First-principles data

* CaMgZn2In in I-4m2: PET-MAD-S 1.6 (machine-learned potential) shear modulus (Hill average) 23.26 GPa, Young's modulus (Hill average) 60.54 GPa, elastic constant C11 66.25 GPa, elastic constant C12 42.58 GPa, elastic constant C13 39.27 GPa, elastic constant C33 84.29 GPa
* Cu2GeSe3 in Cmc21, no. 36: PET-MAD-S 1.6 (machine-learned potential) shear modulus (Hill average) 25.38 GPa, Young's modulus (Hill average) 67.11 GPa, energy relative to the Imm2 structure 8.82 meV/atom, Poisson's ratio (Hill average) 0.322, longitudinal speed of sound in a polycrystal 4.160 km/s, transverse speed of sound in a polycrystal 2.131 km/s; vs experiment: Cu2GeSe3 (Imm2): transverse speed of sound = 2.41 km/s (298 K, ultrasonic); Cu2GeSe3 (high-temperature cubic, F-43m): longitudinal speed of sound = 4.02 km/s (polycrystal, ultrasonic)
* RbAlPH in P63mc, no. 186: PET-OMat-S (machine-learned potential) shear modulus (Hill average) 23.31 GPa, Young's modulus (Hill average) 57.29 GPa, elastic constant C11 80.00 GPa, elastic constant C12 29.03 GPa, elastic constant C13 14.80 GPa, elastic constant C33 51.53 GPa
* ScIn3GaN5 in R3m: PET-MAD-S 1.6 (machine-learned potential) shear modulus (Hill average) 55.08 GPa, Young's modulus (Hill average) 146.6 GPa, elastic constant C11 233.2 GPa, elastic constant C12 103.7 GPa, elastic constant C13 87.37 GPa, elastic constant C33 276.3 GPa
* Cs2KAt3 in P-3m1, no. 164: PET-MAD-S 1.6 (machine-learned potential) (remark: doubtful: it relaxed to a cell whose proportions differ from the given one's by over 8%) shear modulus (Hill average) 2.86 GPa, Young's modulus (Hill average) 7.65 GPa, elastic constant C11 10.75 GPa, elastic constant C12 4.34 GPa, elastic constant C13 7.80 GPa, elastic constant C33 13.38 GPa
* CsKLuInCl6 in R3, no. 146: GGA-PBEsol shear modulus (Hill average) 4.56 GPa, Young's modulus (Hill average) 12.56 GPa, elastic constant C11 29.55 GPa, elastic constant C12 18.29 GPa, elastic constant C13 12.32 GPa
* Mg3Hg3Se2S4 in Cm: PET-MAD-S 1.6 (machine-learned potential) shear modulus (Hill average) 16.18 GPa, Young's modulus (Hill average) 43.99 GPa, Poisson's ratio (Hill average) 0.359, longitudinal speed of sound in a polycrystal 3.767 km/s, transverse speed of sound in a polycrystal 1.765 km/s, elastic Debye temperature 200.7 K
* yttrium indium aluminum nitride (YIn2AlN4) in Cmmm, no. 65: GGA-PBEsol shear modulus (Hill average) 102.7 GPa, Young's modulus (Hill average) 260.8 GPa, Poisson's ratio (Hill average) 0.270, longitudinal speed of sound in a polycrystal 6.812 km/s, transverse speed of sound in a polycrystal 3.826 km/s
* francium tin chloride (Fr2SnCl4) in I4/mmm, no. 139: PET-MAD-S 1.6 (machine-learned potential) shear modulus (Hill average) 10.33 GPa, Young's modulus (Hill average) 26.34 GPa, elastic constant C11 49.14 GPa, elastic constant C12 2.94 GPa, elastic constant C13 8.70 GPa, elastic constant C33 37.34 GPa
* ordered Sr0.5Ca0.5S in R-3m, no. 166: PET-OMat-S (machine-learned potential) shear modulus (Hill average) 35.31 GPa, Young's modulus (Hill average) 86.48 GPa, elastic constant C11 95.91 GPa, elastic constant C12 27.99 GPa, elastic constant C13 32.58 GPa, elastic constant C33 92.97 GPa
* Tl2Ga2STe3 in P3m1: r2SCAN+D3(BJ) shear modulus (Hill average) 13.96 GPa, Young's modulus (Hill average) 35.19 GPa, elastic constant C11 62.96 GPa, elastic constant C12 18.45 GPa, elastic constant C13 10.16 GPa, elastic constant C33 31.84 GPa
* Ca2MgNAs in P4/mmm, no. 123: PET-OMat-S (machine-learned potential) shear modulus (Hill average) 52.82 GPa, Young's modulus (Hill average) 125.1 GPa, elastic constant C11 138.1 GPa, elastic constant C12 16.55 GPa, elastic constant C13 36.86 GPa, elastic constant C33 139.6 GPa
* intermetallic LuNbAl4 in F-43m, no. 216: MACE-MPA-0 (machine-learned potential) shear modulus (Hill average) 85.52 GPa, Young's modulus (Hill average) 211.2 GPa, elastic constant C11 239.4 GPa, elastic constant C12 79.54 GPa, elastic constant C44 89.47 GPa, Poisson's ratio (Hill average) 0.235
* intermetallic TiMo2 in Fd-3m, no. 227: EAM (force field) shear modulus (Hill average) 69.69 GPa, Young's modulus (Hill average) 182.8 GPa, elastic constant C11 251.5 GPa, elastic constant C12 116.3 GPa, elastic constant C44 71.14 GPa, Poisson's ratio (Hill average) 0.311
* hafnium ruthenium titanium oxide (HfRu2TiO8) in Cmm2, no. 35: PET-OMAD-S (machine-learned potential) shear modulus (Hill average) 80.42 GPa, Young's modulus (Hill average) 216.9 GPa, Poisson's ratio (Hill average) 0.349, longitudinal speed of sound in a polycrystal 6.989 km/s, transverse speed of sound in a polycrystal 3.369 km/s, elastic Debye temperature 509.0 K
* Sn8S3SeTe4 in R-3m, no. 166: GGA-PBEsol shear modulus (Hill average) 30.68 GPa, Young's modulus (Hill average) 77.25 GPa, elastic constant C11 93.80 GPa, elastic constant C12 28.25 GPa, elastic constant C13 41.13 GPa, elastic constant C33 72.99 GPa
* Bi4O4TeSe in Cmmm, no. 65: PET-OMAD-S (machine-learned potential) shear modulus (Hill average) 29.52 GPa, Young's modulus (Hill average) 78.81 GPa, highest zone-centre vibration of the computed cell 437.5 cm⁻¹, energy of mixing from Bi2O2Se and Bi2O2Te in the I4/mmm structure 7.783 meV/atom, Poisson's ratio (Hill average) 0.335, longitudinal speed of sound in a polycrystal 3.512 km/s
* In2Al2PBi3 in P-4m2: PET-OMAD-S (machine-learned potential) shear modulus (Hill average) 20.54 GPa, Young's modulus (Hill average) 53.19 GPa, elastic constant C11 73.85 GPa, elastic constant C12 21.89 GPa, elastic constant C13 33.96 GPa, elastic constant C33 61.77 GPa
* Hg6S2SeTe3 in P3m1, no. 156: Stillinger-Weber (force field) shear modulus (Hill average) 16.22 GPa, Young's modulus (Hill average) 43.86 GPa, elastic constant C11 70.81 GPa, elastic constant C12 38.36 GPa, elastic constant C13 36.75 GPa, elastic constant C33 79.06 GPa
* ordered Hf0.25Ti0.75S2 in R-3m, no. 166: LDA shear modulus (Hill average) 32.42 GPa, Young's modulus (Hill average) 81.45 GPa, Poisson's ratio (Hill average) 0.256, longitudinal speed of sound in a polycrystal 4.812 km/s, transverse speed of sound in a polycrystal 2.755 km/s, elastic Debye temperature 343.0 K
* ZrNb5C6 in P4/mmm: PET-MAD-S 1.6 (machine-learned potential) shear modulus (Hill average) 146.0 GPa, Young's modulus (Hill average) 368.5 GPa, elastic constant C11 448.5 GPa, elastic constant C12 224.4 GPa, elastic constant C13 100.6 GPa, elastic constant C33 572.7 GPa
* ZrHf3N4 in I4/mmm: PET-MAD-S 1.6 (machine-learned potential) shear modulus (Hill average) 129.2 GPa, Young's modulus (Hill average) 325.1 GPa, elastic constant C11 520.1 GPa, elastic constant C12 77.28 GPa, elastic constant C13 77.40 GPa, elastic constant C33 517.8 GPa
* K4OBrI in I4mm, no. 107: GGA-PBEsol shear modulus (Hill average) 8.04 GPa, Young's modulus (Hill average) 20.62 GPa, elastic constant C11 34.79 GPa, elastic constant C12 5.92 GPa, elastic constant C13 7.40 GPa
* intermetallic ScAuAg in I4mm, no. 107: PET-MAD-S 1.6 (machine-learned potential) shear modulus (Hill average) 42.85 GPa, Young's modulus (Hill average) 112.7 GPa, elastic constant C11 129.3 GPa, elastic constant C12 97.92 GPa, elastic constant C13 69.11 GPa, elastic constant C33 186.4 GPa